First-principles data

HSE06 hybrid DFT gives V_O near the Al$_2$O$_3$/Si(001) interface (6.7 Å into the amorphous Al2O3 from interface 1, the upper (001) face of Si against Al2O3, at a site bonded to 3 Al, Fermi level at the VBM of Si, against O2 molecules) (remark: one site in one model; includes a wider rearrangement of the stack; not converged with the cell's size; a lower structure may be missing; not checked against measurements) a defect formation energy in charge state +2 of 4.57 eV.